According to HSE06, the (110) surface of HfNbIn in I4mm (17.5 Å film) has a N(E) within ~0.2 eV of EF of 0.891 states/eV per atom.
According to r2SCAN+SOC, a (100)-oriented surface of Zr₈Au in I4/mmm (19.1 Å thick film) has a N(E) within ~0.2 eV of EF of 1.172 states/eV per atom.
At the r2SCAN level, LaZn4 in Cmcm shows a N(E) within ~0.2 eV of EF of 0.528 states/eV per atom.
At the r2SCAN level, a (110)-oriented surface of TaFe in Pm3̄m (8.6 Å thick film) shows a N(E) within ~0.2 eV of EF of 0.901 states/eV per atom, a spin polarisation in the vicinity of the Fermi level of 24.45 % and a maximum spin magnetic moment on a single atom of 1.425 Bohr magnetons.
According to PBEsol, Mg3Ru in I4/mmm has a N(E) within ~0.2 eV of EF of 0.668 states/eV per atom.
According to PBEsol, a (110)-oriented surface of Nb₃Ag₂ in I4/mmm (4.7 Å thick film) has a N(E) within ~0.2 eV of EF of 0.959 states/eV per atom.
According to HSE06, a (001)-oriented surface of D0a NbNi₃ (13.5 Å thick film) has a N(E) within ~0.2 eV of EF of 0.385 states/eV per atom.
At the EV93 level, a (110)-oriented surface of In₆AsSb₅ in Amm2 (8.4 Å thick film) shows a N(E) within ~0.2 eV of EF of 0.335 states/eV per atom.
According to r2SCAN, a (110) surface slab of LaCu₂SnSb (~9 Å thick ({100} of the parent tetragonal lattice)) has a N(E) within ~0.2 eV of EF of 0.387 states/eV per atom.
According to BEEF-vdW, a (112̄0)-oriented surface of LuAuSi in P6̄m2 (4.3 Å thick film) (remark: doubtful) has a N(E) within ~0.2 eV of EF of 0.847 states/eV per atom.
According to vdW-DF3-opt1, a (112̄0)-oriented surface of SrAu₃ in R3̄m (7.0 Å thick film) has a N(E) within ~0.2 eV of EF of 0.264 states/eV per atom.
At the HSE06 level, a (110) film of Ir4Rh4Ni (about 11 Å thick (on the ordered crystal's own axes), with Zn for the outermost Ir) shows a N(E) within ~0.2 eV of EF of 0.870 states/eV per atom.
According to PBEsol, the (10-10) surface of Zr3C2N in P-3m1 (11.4 Å film) has a N(E) within ~0.2 eV of EF of 0.503 states/eV per atom.
At the MS1 level, a (010)-oriented surface of ScTi₂N₂ in Immm (6.2 Å thick film) shows a N(E) within ~0.2 eV of EF of 0.533 states/eV per atom.
According to HSE12s, a (010)-oriented surface of MnFeGe in Pmmn (3.8 Å thick film) (remark: doubtful) has a N(E) within ~0.2 eV of EF of 0.472 states/eV per atom and a spin polarisation in the vicinity of the Fermi level of -12.72 %.
According to PBEsol, the (11-20) surface of Sc2CuGa3 in P3m1 (6.3 Å film) has a N(E) within ~0.2 eV of EF of 0.851 states/eV per atom.
At the r2SCAN level, a (101̄0)-oriented surface of HfRh₃Ge₂ in P6₃/mmc (3.7 Å thick film) shows a N(E) within ~0.2 eV of EF of 0.706 states/eV per atom.
At the HISS level, a (001)-oriented surface of PdAu₂Sn₂ in C2/c (6.6 Å thick film) (remark: doubtful) shows a N(E) within ~0.2 eV of EF of 0.288 states/eV per atom.
At the HSE06 level, the (101) surface of CuInSn in P42/mmc (10.9 Å film) shows a N(E) within ~0.2 eV of EF of 0.318 states/eV per atom.
According to GAM, a (010) surface slab of Ba₂PtAuAl₄ (approximately 8 Å thick, indexed in the ordered unit cell, with Sn on the outermost Al sites) (remark: doubtful) has a N(E) within ~0.2 eV of EF of 0.456 states/eV per atom.
According to HSE06, Ti3Co2Au3 in P-62m has a N(E) within ~0.2 eV of EF of 0.509 states/eV per atom.
At the LDA level, a (101̄0)-oriented surface of Ti₂Al in P6₃/mmc (11.7 Å thick film) shows a N(E) within ~0.2 eV of EF of 1.537 states/eV per atom.
At the HSE06 level, a (110)-oriented surface of TiV₄Pt₅ in P4/mmm (3.8 Å thick film) shows a N(E) within ~0.2 eV of EF of 0.698 states/eV per atom.
According to r2SCAN+rVV10, a (110)-oriented surface of Cu₅Al₄ in I4/mmm (16.7 Å thick film) has a N(E) within ~0.2 eV of EF of 0.326 states/eV per atom.
According to PBEsol+D3(BJ), AgIn3 in P-6m2 has a N(E) within ~0.2 eV of EF of 0.439 states/eV per atom and a Fermi-surface average of vF of 10.21 10⁵ m/s.
According to r2SCAN, Sc5Rh4Sn in P4/mmm has a N(E) within ~0.2 eV of EF of 0.326 states/eV per atom.
At the LDA (VWN) level, a (010) surface slab of VNi₂Ge (approximately 8 Å thick, indexed in the ordered unit cell, with Pt on the outermost Ni sites) shows a N(E) within ~0.2 eV of EF of 0.755 states/eV per atom.
At the PBEsol level, Ga₄AlN₂P₃ in R3m shows a N(E) within ~0.2 eV of EF of 0.060 states/eV per atom, an arithmetic mean of the Voigt and Reuss shear moduli of 51.79 GPa, a polycrystalline Young's modulus (Hill) of 133.1 GPa, an elastic modulus C11 of 167.6 GPa, an elastic modulus C12 of 68.26 GPa and an elastic modulus C13 of 57.93 GPa.
At the r2SCAN level, a (010)-oriented surface of RuIrO₄ in Cmmm (12.6 Å thick film) shows a N(E) within ~0.2 eV of EF of 0.548 states/eV per atom.
According to PBEsol, V₅WRu₄ in P4/mmm has a N(E) within ~0.2 eV of EF of 1.173 states/eV per atom, an arithmetic mean of the Voigt and Reuss shear moduli of 101.8 GPa, a polycrystalline Young's modulus (Hill) of 271.6 GPa, an elastic modulus C11 of 396.3 GPa, an elastic modulus C12 of 214.6 GPa and an elastic modulus C13 of 204.1 GPa.
At the r2SCAN+SOC level, Sr₂PtSn₆ in P3̄m1 shows a N(E) within ~0.2 eV of EF of 0.424 states/eV per atom.
At the LDA level, a (112̄0)-oriented surface of YGaGe in P3m1 (4.1 Å thick film) shows a N(E) within ~0.2 eV of EF of 0.600 states/eV per atom.